When Cu2ZnMnS4 (I-42m) is calculated with r2SCAN, the resistivity times mean free path along worst axis is 34.6 ×10⁻¹⁶ Ω m² and the spin polarisation of current is 100 %.